alpha-quartz germanium dioxide, substitutional Y on the Ge site (YGe) by hybrid DFT (HSE06) (remark: Y_Ge can rearrange into a lower defect; the host may rearrange around Y_Ge(+1)) → (0/+1) thermodynamic transition level above the valence band edge 1.12 eV, (0/+1) thermodynamic transition level below the conduction band edge 4.35 eV
LiSrN [P42/mmc], (001) surface, ending in half a plane of LiN over Sr, from the bulk band edges by DFT (r2SCAN) → E_vac − E_VBM 2.1 eV
Al1 Ga3 N4 [P-43m, #215], Ga vacancy (VGa), in the growth regime where the defect forms most readily by r²SCAN with HSE06 band edges (remark: further charges may be stable) → formation energy in the +3 charge state with the Fermi level at the valence band maximum 5.21 eV, formation energy in the +2 charge state with the Fermi level at the valence band maximum 6.19 eV, formation energy in the 0 charge state with the Fermi level at the valence band maximum 7.13 eV, formation energy in the -1 charge state with the Fermi level at the valence band maximum 8.92 eV, formation energy in the -2 charge state with the Fermi level at the valence band maximum 11.18 eV, formation energy in the -3 charge state with the Fermi level at the valence band maximum 14.12 eV
Zn3Mo2O9 [P21/m], interstitial O by hybrid DFT (HSE06) (remark: further charges may be stable) → (-2/0) thermodynamic transition level above the valence band edge 2.34 eV, (-2/0) thermodynamic transition level below the conduction band edge 2.15 eV
InS (indium monosulfide) [I4/mmm, #139], S vacancy (VS) by DD-RSH-CAM → (+1/+2) thermodynamic transition level above the valence band edge 0.67 eV, (+1/+2) thermodynamic transition level below the conduction band edge 0.00 eV, (0/+1) thermodynamic transition level above the valence band edge 0.67 eV, (0/+1) thermodynamic transition level below the conduction band edge 0.00 eV
monoclinic hafnium oxide, Sc–Sc complex (ScHf–ScHf) by DFT (r2SCAN) → pairing energy (isolated defects minus complex) for Sc_Hf′ + Sc_Hf′ → (Sc_Hf-Sc_Hf)′′ -0.18 eV
As3 Ge2 Si1 [C2/m, #12], substitutional Se on the As site (SeAs), 4i site, fractional coordinates 0.34, 0, 0.33, growth regime where this defect forms most readily by r²SCAN+rVV10 with HSE06 band edges → formation energy ΔEf with the Fermi level at the center of the bandgap 0.96 eV
Br1 H1 K2 O1 (100) surface [P21/m, #11], terminated by O over 2 K by DFT (r2SCAN) → filled surface-state level above Ev 0.17 eV, half the trace of the surface stress tensor (tensile positive) 0.4 N/m
Mg1 Mn1 Se2 (112) surface [P-4m2, #115], terminated by Mg1 Mn1 Se2 over Mg1 Mn1 Se2, from the bulk band edges by hybrid DFT (HSE06) → electron affinity χ 3.2 eV
Y4Al2O9 [P21/c] by DFT (r2SCAN) → theoretical E_gap 5.0 eV
LiZnBr3 [P21/m] by r²SCAN+rVV10 → E_vac − E_CBM (monolayer) 2.89 eV, layer height h from lowest to highest nucleus 8.54 Å, basal spacing of the crystal 9.22 Å, minimum interlayer atom–atom distance 3.96 Å
Na2Mn(SO4)2 [C2/c], (11-1) surface, ending in Na over O, O and SO2, from the bulk band edges by hybrid DFT (HSE06) → E_vac − E_VBM 6.6 eV
α-quartz silica [P3221, #154], vacancy–H complex (V_Si–H_i) by hybrid DFT (HSE06) (remark: v_Si–H_i(-3) may not be converged; shallow levels aren't counted) → most negative stable charge state -3 e
Cd4ZnS5 [R3m], Li on Cd's site, site 3a at 0 0 0.2, in the growth that favours it most by r²SCAN with HSE06 band edges (remark: further charges may be stable) → formation energy ΔEf with the Fermi level at the center of the bandgap 0.30 eV
wurtzite zinc oxide [P63mc, #186], S–vacancy complex (SO–VZn) by DFT (r2SCAN) (remark: S_O–v_Zn can rearrange into a lower defect) → pairing energy (isolated defects minus complex) for S_O× + V_Zn• → (S_O-V_Zn)• 1.70 eV, pairing energy (isolated defects minus complex) for S_O× + V_Zn× → (S_O-V_Zn)× 1.26 eV, pairing energy (isolated defects minus complex) for S_O× + V_Zn′′ → (S_O-V_Zn)′′ 0.68 eV
AgCuIn2Te4 [I-4], (110) surface, ending in Te over AgIn, from the bulk band edges by r²SCAN+rVV10 → electron affinity χ 4.5 eV
cubic yttrium oxide [Ia-3, #206], Hf–N complex (HfY–NO) by hybrid DFT (HSE06) (remark: Hf_Y–N_O(+5) may not be converged) → total magnetic moment in charge state +5 1 μ_B
Ge2 Pd2 Th1 [I4/mmm, #139] by DFT (r2SCAN) → dNN(Ge–Ge) 2.46 Å, Pd–Ge nearest-neighbor distance 2.52 Å, Th–Ge nearest-neighbor distance 3.29 Å
La1 S1 Te2 [Cmcm, #63] by r²SCAN+rVV10 → basal spacing of the crystal 12.63 Å, minimum interlayer atom–atom distance 4.32 Å
Ca2 Cu2 Ga1 (011) surface [Immm, #71], terminated by Ca over Cu by DFT (r2SCAN) → surface formation energy 0.8 J/m2
Ag1 Br1 H3 N1 (001) surface [P21/m, #11], terminated by H over 2 H, from the bulk band edges by r²SCAN+rVV10 → E_vac − E_VBM 5.0 eV
Fe1 Pd3 Pt4 (101) surface [I4/mmm, #139], terminated by a half layer of Fe over Pt by DFT (r2SCAN) → perpendicular relaxation of the outermost iron atoms away from the slab's central plane -0.27 Å
2H-molybdenum disulfide, Ta–vacancy complex (TaMo–VMo) by hybrid DFT (HSE06) → pairing energy (isolated defects minus complex) for Ta_Mo′ + V_Mo× + h⁺ → (Ta_Mo-V_Mo)× 0.45 eV, pairing energy (isolated defects minus complex) for Ta_Mo′ + V_Mo× → (Ta_Mo-V_Mo)′ 0.30 eV, pairing energy (isolated defects minus complex) for Ta_Mo′ + V_Mo′ → (Ta_Mo-V_Mo)′′ -0.29 eV
Ge2 S3 Sb1 (100) surface [P21/m, #11], terminated by S over Sb by r²SCAN+rVV10 → WF 4.8 eV